DFT results

MnSnF6 [R-3] by r²SCAN+U shifted to the HSE06 gap => threshold energy for direct absorption of 1 per micrometer 4.68 eV, calculated onset energy in excess of the band gap E_g 0.60 eV, threshold energy for direct absorption of 10 per micrometer 5.57 eV, α_direct at λ = 589 nm 0.00 per μm, ideal solar cell efficiency for a 0.5 μm thick absorber with direct absorption only 0.0 %
La(OH)Se [P2_1/m] by r²SCAN shifted to the HSE06 gap => threshold energy for direct absorption of 1 per micrometer 3.63 eV, calculated onset energy in excess of the band gap E_g 0.33 eV, threshold energy for direct absorption of 10 per micrometer 3.90 eV, α_direct at λ = 589 nm 0.00 per μm, ideal solar cell efficiency for a 0.5 μm thick absorber with direct absorption only 0.7 %
Ag3In2(PO4)3 [C2/c] by r²SCAN shifted to the HSE06 gap => threshold energy for direct absorption of 1 per micrometer 4.19 eV, calculated onset energy in excess of the band gap E_g 1.19 eV, threshold energy for direct absorption of 10 per micrometer 6.27 eV, α_direct at λ = 589 nm 0.00 per μm, ideal solar cell efficiency for a 0.5 μm thick absorber with direct absorption only 0.4 %
CaMg14CoO16 [Pmmm] by r²SCAN+U shifted to the HSE06 gap => threshold energy for direct absorption of 1 per micrometer 5.87 eV, calculated onset energy in excess of the band gap E_g 1.23 eV, threshold energy for direct absorption of 10 per micrometer 5.97 eV, α_direct at λ = 589 nm 0.00 per μm, ideal solar cell efficiency for a 0.5 μm thick absorber with direct absorption only 0.0 %
Cd3(AsO4)2 [P-1] by r²SCAN shifted to the HSE06 gap => threshold energy for direct absorption of 1 per micrometer 3.84 eV, calculated onset energy in excess of the band gap E_g 0.53 eV, threshold energy for direct absorption of 10 per micrometer 4.85 eV, α_direct at λ = 589 nm 0.00 per μm, ideal solar cell efficiency for a 0.5 μm thick absorber with direct absorption only 0.3 %
Cd2PdF8 [C2/m] by r²SCAN shifted to the HSE06 gap => threshold energy for direct absorption of 1 per micrometer 4.21 eV, calculated onset energy in excess of the band gap E_g 0.14 eV, threshold energy for direct absorption of 10 per micrometer 4.54 eV, α_direct at λ = 589 nm 0.00 per μm, ideal solar cell efficiency for a 0.5 μm thick absorber with direct absorption only 0.0 %
Cs4HBr2F [P2/m] by r²SCAN+rVV10 shifted to the HSE06 gap => threshold energy for direct absorption of 1 per micrometer 4.43 eV, calculated onset energy in excess of the band gap E_g 0.13 eV, threshold energy for direct absorption of 10 per micrometer 4.99 eV, α_direct at λ = 589 nm 0.00 per μm, ideal solar cell efficiency for a 0.5 μm thick absorber with direct absorption only 0.0 %
P2TeO7 [P-1] by r²SCAN shifted to the HSE06 gap => threshold energy for direct absorption of 1 per micrometer 5.63 eV, calculated onset energy in excess of the band gap E_g 0.12 eV, threshold energy for direct absorption of 10 per micrometer 5.97 eV, α_direct at λ = 589 nm 0.00 per μm, ideal solar cell efficiency for a 0.5 μm thick absorber with direct absorption only 0.0 %
Li3Co4O8 [R-3m] by r²SCAN+U shifted to the HSE06 gap => threshold energy for direct absorption of 1 per micrometer 2.79 eV, calculated onset energy in excess of the band gap E_g 0.17 eV, threshold energy for direct absorption of 10 per micrometer 3.15 eV, α_direct at λ = 589 nm 0.00 per μm, ideal solar cell efficiency for a 0.5 μm thick absorber with direct absorption only 6.2 %
TlMn(SO4)2 [P-1] by r²SCAN+U shifted to the HSE06 gap => threshold energy for direct absorption of 1 per micrometer 2.85 eV, calculated onset energy in excess of the band gap E_g 0.07 eV, threshold energy for direct absorption of 10 per micrometer 3.18 eV, α_direct at λ = 589 nm 0.00 per μm, ideal solar cell efficiency for a 0.5 μm thick absorber with direct absorption only 6.4 %
UTeO5 [Pbcm] by r²SCAN shifted to the HSE06 gap+SOC => threshold energy for direct absorption of 1 per micrometer 3.79 eV, calculated onset energy in excess of the band gap E_g 0.21 eV, threshold energy for direct absorption of 10 per micrometer 4.62 eV, α_direct at λ = 589 nm 0.00 per μm, ideal solar cell efficiency for a 0.5 μm thick absorber with direct absorption only 0.4 %
C22H20CoN6O10 [P-1] by r²SCAN+rVV10 shifted to the HSE06 gap => threshold energy for direct absorption of 1 per micrometer 4.47 eV, calculated onset energy in excess of the band gap E_g 1.61 eV, threshold energy for direct absorption of 10 per micrometer 4.54 eV, α_direct at λ = 589 nm 0.00 per μm, ideal solar cell efficiency for a 0.5 μm thick absorber with direct absorption only 0.2 %